According to hybrid DFT (HSE06), Ga incorporated on the Zn sublattice in tetragonal zinc cyanamide (ZnCN2) in I-42d (1 in 12) has an energy of substitution of 2.0 eV.
At the r²SCAN+D3(BJ)-ATM level, Ge incorporated on the Nb sublattice in monoclinic indium niobate (1 in 4) shows an energy of substitution of 6.6 eV.
According to DFT-LDA, Ru incorporated on the Bi sublattice (site 2 of 2) in beta-bismuth tantalate (1 in 4) (remark: doubtful: it includes the strain energy of another functional's geometry) has an energy of substitution of 4.0 eV.
At the hybrid DFT (HSE06) level, I substituting for Te in Ag2ZnGeTe4 in I-42m (1 in 16) (remark: doubtful: it includes the strain energy of another functional's geometry) shows an energy of substitution of 0.3 eV.
According to r²SCAN+rVV10, Cd substituting for Cu in YCuSnS3 in Ama2 (1 in 6) (remark: doubtful: it includes the strain energy of another functional's geometry) has an energy of substitution of 1.4 eV.
According to DFT-LDA, W substituting for Co in Co2FeAl in Fm-3m (1 in 16) (remark: doubtful: it includes the strain energy of another functional's geometry) has an energy of substitution of 1.6 eV.
According to DFT (r2SCAN), W substituting for Sc in ScSi2 in C2/c (1 in 16) has an energy of substitution of 1.2 eV.
At the MACE-MPA-0 (machine-learned potential) level, W incorporated on the Ta sublattice in orthorhombic Ta2RuCo5 in Cmmm (1 in 8) shows an energy of substitution of 0.6 eV.
At the SevenNet-l3i5+D3(BJ) (machine-learned potential) level, Re incorporated on the Si sublattice in orthorhombic silicon diselenide in Ibam (1 in 16) shows an energy of substitution of 1.7 eV.
According to hybrid DFT (HSE06), Br incorporated on the Te sublattice (8-fold site) in tetragonal Tl4PbTe3 in I4/mcm (1 in 12) (remark: doubtful: it includes the strain energy of another functional's geometry) has an energy of substitution of -0.1 eV.
At the hybrid DFT (HSE06) level, Sn substituting for Cu in CuO in P42/mmc (1 in 16) (remark: doubtful: it includes the strain energy of another functional's geometry) shows an energy of substitution of -0.8 eV.
According to DFT (PBEsol), Au incorporated on the Co sublattice (12-fold site) in rhombohedral Ti4Co7Ge3Si3 in R3m (1 in 14) has an energy of substitution of 1.8 eV.
According to optB88-vdW, Li incorporated on the Mg sublattice in cubic magnesium germanide (1 in 32) (remark: doubtful: it includes the strain energy of another functional's geometry) has an energy of substitution of -0.3 eV.
At the hybrid DFT (HSE06) level, Au incorporated on the Ni sublattice (5-fold site) in tetragonal YNi3Si3 in I4/mmm (1 in 12) shows an energy of substitution of 1.2 eV.
According to rev-vdW-DF2, Pt substituting for Ni in Ni3Si in P63/mmc (1 in 18) (remark: doubtful: it includes the strain energy of another functional's geometry) has an energy of substitution of 0.2 eV.
At the DFT (PBEsol) level, Sb incorporated on the S sublattice (6-fold site) in tetragonal Mg6ZrS8 in I4/mmm (1 in 16) shows an energy of substitution of 4.3 eV.
According to DFT (r2SCAN), Al incorporated on the Ge sublattice (site 2 of 7) in monoclinic ordered Sn0.1875Ge0.4375Si0.375 in Cm (1 in 14) has an energy of substitution of 0.3 eV.
At the hybrid DFT (HSE06) level, Se substituting for Te (next to 2 Bi, 3 K and 1 Sc) in K2ScBiTe4 in P2/m (1 in 16) (remark: doubtful: it includes the strain energy of another functional's geometry) shows an energy of substitution of -0.4 eV.
According to WC, Re substituting for Mn in V3CrMn in C2/c (1 in 6) (remark: doubtful: it includes the strain energy of another functional's geometry) has an energy of substitution of -0.1 eV.
At the MS2 level, S incorporated on the B sublattice in tetragonal dimanganese boride (Mn2B) in I4/mcm (1 in 8) shows an energy of substitution of 1.9 eV.
According to DFT (r2SCAN), N incorporated on the B sublattice (site 2 of 5) in monoclinic magnesium heptaboride (MgB7) in C2/m (1 in 56) has an energy of substitution of 0.3 eV.
At the hybrid DFT (HSE06) level, Si substituting for Al (next to 10 Al, 1 Mo and 1 Ta) in TaMoCo3Al7 in P1 (1 in 21) shows an energy of substitution of 0.2 eV.
According to DFT (r2SCAN), Ge incorporated on the In sublattice (site 1 of 2) in tetragonal ordered In0.5Ga0.5As in I-42m (1 in 8) (remark: doubtful) has an energy of substitution of 1.3 eV.
At the MACE-MPA-0 (machine-learned potential) level, Si incorporated on the C sublattice (site 2 of 2) in monoclinic Zr5C4N in C2/m (1 in 12) shows an energy of substitution of 2.8 eV.
According to SevenNet-l3i5 (machine-learned potential), Pb incorporated on the Tl sublattice in rhombohedral KTlI2 in R-3m (1 in 7) has an energy of substitution of 0.5 eV.
At the DFT (r2SCAN) level, Sr substituting for Ba in BaZrAs2O8 in C2/m (1 in 4) shows an energy of substitution of 0.3 eV.
According to r²SCAN+D3(BJ), Pd incorporated on the Ni sublattice in CdI2-type nickel dioxide (1 in 18) (remark: doubtful) has an energy of substitution of 1.7 eV.
At the DFT-LDA level, Nb incorporated on the vanadium sublattice in rhombohedral Ta2V3Mo in R-3m (1 in 12) (remark: doubtful: it includes the strain energy of another functional's geometry) shows an energy of substitution of 0.6 eV.
At the MACE-MPA-0 (machine-learned potential) level, Be incorporated on the Zn sublattice (site 1 of 2) in 4H-zinc sulfide (1 in 16) shows an energy of substitution of -0.3 eV.
According to DFT (r2SCAN), Si substituting for In (site 1 of 2) in CuZn3InS5 in P1 (1 in 4) has an energy of substitution of 2.0 eV.
At the MACE-MPA-0 (machine-learned potential) level, Ru substituting for Cu in CaCuO2 in P4/mmm (1 in 8) shows an energy of substitution of 1.0 eV.
According to DFT-LDA, Ni incorporated on the Pt sublattice (6-fold site) in tetragonal Pt3Se4 in I41/amd (1 in 12) (remark: doubtful: it includes the strain energy of another functional's geometry) has an energy of substitution of 0.0 eV.